First-principles data

Ti₄CrPt₃ (space group P4/mmm)
functional: PET-OMat-S (machine-learned potential)
remark: without LO-TO splitting
highest Γ-point phonon frequency: 315 cm^-1

W₈Re (space group I4/mmm)
functional: DFT-LDA
remark: without LO-TO splitting
highest Γ-point phonon frequency: 203 cm^-1

CaZn₅As₄ (space group P-3m1)
functional: PET-MAD-S 1.6 (machine-learned potential)
remark: without LO-TO splitting
highest Γ-point phonon frequency: 217 cm^-1

Cu₃In₂ (space group C2/m)
functional: PET-OMAD-S (machine-learned potential)
remark: without LO-TO splitting
highest Γ-point phonon frequency: 235 cm^-1

ScHfGa₄ (space group F-43m)
functional: DFT (PBEsol)
remark: without LO-TO splitting
highest Γ-point phonon frequency: 310 cm^-1

FeCu₃Ni₃ (space group R3m)
functional: EAM (force field)
remark: without LO-TO splitting
highest Γ-point phonon frequency: 295 cm^-1

ZrP (space group P6₃/mmc)
functional: PET-OMat-S (machine-learned potential)
remark: without LO-TO splitting
highest Γ-point phonon frequency: 341 cm^-1

NaBaCdBi (space group F-43m)
functional: DFT (PBEsol)
remark: without LO-TO splitting
highest Γ-point phonon frequency: 122 cm^-1

Mg2ZrGeO6 (space group R3)
functional: MACE-MPA-0 (machine-learned potential)
remark: without LO-TO splitting
highest Γ-point phonon frequency: 704 cm^-1

Al₄C₂SSe (space group I-4)
functional: SOGGA
remark: without LO-TO splitting
highest Γ-point phonon frequency: 764 cm^-1

K4CdAsP (space group R3m)
functional: PET-OMat-S (machine-learned potential)
remark: without LO-TO splitting
highest Γ-point phonon frequency: 315 cm^-1

Co₃PtAl₂ (space group Cm)
functional: PET-OMat-S (machine-learned potential)
remark: without LO-TO splitting
highest Γ-point phonon frequency: 360 cm^-1

C₅As₄ (space group R3c)
functional: rev-vdW-DF2
remark: without LO-TO splitting
highest Γ-point phonon frequency: 1337 cm^-1

matlockite-type BaFBr (space group P4/nmm)
functional: DFT (PBEsol)
remark: without LO-TO splitting
highest Γ-point phonon frequency: 264 cm^-1

Al₂Mo₅ (space group C2/m)
functional: PET-OMAD-S (machine-learned potential)
remark: without LO-TO splitting
highest Γ-point phonon frequency: 337 cm^-1

Hf₄Fe₃Zn (space group P4/mmm)
functional: SevenNet-l3i5 (machine-learned potential)
remark: without LO-TO splitting
highest Γ-point phonon frequency: 230 cm^-1

P2Se3 (space group P-3m1)
functional: rev-vdW-DF2
remark: without LO-TO splitting
highest Γ-point phonon frequency: 357 cm^-1

Sr₅PbS₆ (space group P-31m)
functional: DFT (PBEsol)
remark: without LO-TO splitting
highest Γ-point phonon frequency: 246 cm^-1

PtAgCu2 (space group Pmm2)
functional: EAM (force field)
remark: without LO-TO splitting
highest Γ-point phonon frequency: 238 cm^-1

YHg₂Al₂ (space group I4/mmm)
functional: hybrid DFT (HSE06)
remark: without LO-TO splitting
highest Γ-point phonon frequency: 277 cm^-1

InGa₅P₂As₄ (space group P3m1)
functional: MACE-MPA-0 (machine-learned potential)
remark: without LO-TO splitting
highest Γ-point phonon frequency: 348 cm^-1

V5CuSi2 (space group P-4m2)
functional: PET-OMat-S (machine-learned potential)
remark: without LO-TO splitting
highest Γ-point phonon frequency: 369 cm^-1

C20H20S2 (space group P-1), at 2 GPa
functional: PET-MAD-S 1.6+D3(BJ) (machine-learned potential)
remark: without LO-TO splitting
highest Γ-point phonon frequency: 3220 cm^-1

C₃H₅N₅ (space group P2₁/c)
functional: rVV10
remark: without LO-TO splitting
highest Γ-point phonon frequency: 3188 cm^-1